We ran DD-RSH-CAM on monoclinic F6 In1 Rh1 in C2/m and found that its theoretical widest DOS gap near the Fermi level EF is 7.775 eV and its theoretical ε(lowest unoccupied) − ε(highest occupied) is 7.775 eV.
We ran r2SCAN on La2Au3Ag in Fmmm and found that its lattice parameter a is 7.450 Å, its lattice parameter b is 9.547 Å and its lattice parameter c is 16.43 Å.
When a Se atom occupying a Te lattice site (SeTe) (next to 2 Cd and 2 Hg) in orthorhombic Cd2 Hg1 Te4 Zn1 in Amm2 (site fraction 1/16) is calculated with r2SCAN, the lattice parameter a is 4.553 Å, the lattice parameter b is 9.088 Å, the lattice parameter c is 12.83 Å, the mean dopant-site bond length (CN = 4) is 2.679 Å and the volumetric strain based on volume per atom is -1.192 %.
When a Mn atom occupying a Mo lattice site (MnMo) in cubic Mo1 Nb3 in Fm-3m (site fraction 1/8) is calculated with HSE06, the DOS within ~0.4 eV of EF is 0.884 states/eV per atom.
We ran MACE-MPA-0 (machine-learned potential) on a neutral Rh monovacancy (VRh) (site 4 of 4) in tetragonal Ir2 Pt1 Rh9 in P4/mmm (vs. pure elements, 48 atoms/cell) and found that its formation enthalpy is 1.7 eV.
We ran HSE06 on a neutral Ge-on-Te antisite in La5Ge2Te in Fmmm (32-atom cell) and found that its DOS within ~0.4 eV of EF is 0.880 states/eV per atom.
When monoclinic N6 Ta1 Ti5 in C2/m is calculated with PBEsol, the θD^el is 801.8 K.
When In substituting for Hf in tetragonal SrHfO3 in I4/mcm (1 in 6) is calculated with r2SCAN, the substitutional energy is 8.4 eV.
When a Sn atom occupying a Ni lattice site (SnNi) in tetragonal nickel(II) aluminate (NiAl2O4) in I41/amd (site fraction 1/4) is calculated with HSE06, the net spin magnetic moment per cell is 4.005 μB and the largest on-site spin moment is 1.691 μB.
When a neutral N vacancy in LaN2 in I4/mmm (24-atom cell, La-rich) is calculated with PET-OMat-S (machine-learned potential), the formation enthalpy is -1.5 eV.
We ran r2SCAN on a neutral As monovacancy (VAs) (site 3 of 5) in monoclinic Al3 As5 Ga2 in Cm (30-atom supercell) and found that its net spin magnetic moment per cell is 1 μB and its largest on-site spin moment is 0.144 μB.
When a trigonal Cr1 O6 Os1 Tl1(11-20) slab in P312 (5.1 Å slab) is calculated with PBEsol+SOC, the surface energy σ is 0.0 J/m2.